Calculated properties

Calculations on a Tc_Zr center in m-zirconia (spin magnetic moments of 1 and 2 μB in charge states +2 and +1, respectively) with HSE06 hybrid DFT yield a configuration-coordinate difference ΔQ between the q = +2 and q = +1 equilibrium geometries of 2.14 amu^½ Å and a largest single-atom relaxation between charge states +2 and +1 of 0.13 Å. Calculations on Mg_Al–C_Al in α-alumina (charge -1, spin 1/2, about C1 symmetry, nucleus: C with 3 O at 1.37 to 1.41 Å, part of the defect and with the most spin) with PBEsol on HSE06 geometries yield an A_iso(¹³C) of 475 MHz, an anisotropic ¹³C HFC A_aniso (A∥ = A_iso + 2A_aniso) of 75.8 MHz and a spin density integrated over the atom's Voronoi cell of 0.662 electrons. With RPBE//rev-vdW-DF2, we obtain for the overall reaction 5 MoI4(g) + 8 SiH3CH3(g) → Mo5Si3(s) + 5 SiI4(g) + 8 H2(g) + 8 CH4(g) (remark: this method missed its lab check, putting depositions too far uphill) an electronic reaction energy ΔEr of -11.62 eV, a ΔG at 200 °C with each gas at 1 bar of -14.28 eV, a ΔG at 300 °C with each gas at 1 bar of -14.86 eV and a ΔG at 400 °C with each gas at 1 bar of -15.43 eV. With optB88-vdW//rev-vdW-DF2, we obtain for CH3CH2I* dissociation to C2H5* + I* on CO/Ir(111) with 7.8 CO species/nm² (supercell area of 1.03 nm²) (remark: the same calculation in rev-vdW-DF2 missed its lab check on clean surfaces' barriers; the barrier may be too high, as the path starts above the reactants' lowest state; the layer rearranges into a higher form than its reference, and a lower one may exist; any barrier to entering the layer is left out; further bonds break past the saddle) an Ea,app (from the gas-phase reactant) of 0.04 eV. With r2SCAN on HSE06 geometries, we obtain for Ni on Si's site in Si2N2O [Cmc21] (charge 0, spin 2, about C1 symmetry, nucleus: O with 2 Si at 1.61 to 1.63 Å, 3.77 Å from the atom with the most spin) (remark: in a test radical the isotropic part was over 25% off the all-electron value) a Fermi contact hyperfine coupling a_iso of ¹⁷O of -2.75 MHz and an anisotropic ¹⁷O hyperfine coupling constant b (A∥ = a + 2b) of -1.01 MHz. With r2SCAN meta-GGA, we obtain for CaO [Fm-3m] (in tension along [110], other stresses relaxed) (remark: past the first instability in r2SCAN) a transverse strain perpendicular to the loading direction and to [001] at 32.5% tensile strain of 0.6 %, a transverse strain perpendicular to the loading direction and to [001] at 35% tensile strain of 1.2 % and a transverse strain perpendicular to the loading direction and to [001] at 37.5% tensile strain of 1.7 %. Calculations on V_As–C_As in ZB gallium arsenide (charge +1, spin 1/2, about Cs symmetry, nucleus: As with 4 Ga at 2.45 to 2.48 Å, 2.45 Å from the atom with the most spin, mean of 2 alike) with r2SCAN on HSE06 geometries (remark: this charge is never the stable one) yield a quadrupole coupling constant e²qQ/h of ⁷⁵As of 27.6 MHz and a spin density integrated over the atom's Voronoi cell of 0.030 electrons. Calculations on the post-reaction complex of the ligand exchange Rh(C2H5)Cl2 + Zn(C2H5)2 → Rh(C2H5)2Cl + Zn(C2H5)Cl in the gas phase (in the singlet electronic state) with ωB97X-D3(BJ) yield a d(Rh–Cl) for the bond broken by the reaction of 2.54 Å, a Rh–Cl Mayer BO (bond cleaved in the reaction) of 0.41, a d(Zn–C) for the bond broken by the reaction of 3.25 Å, a Zn–C Mayer BO (bond cleaved in the reaction) of 0.00, a Rh–C separation for the bond created by the reaction of 1.98 Å and a rhodium-carbon bond order from Mayer analysis for the bond that the reaction forms of 1.02.